{"formula": "LaAg₂", "sg": "#191", "xc": "PBEsol", "formation energy [eV per atom]": -0.27}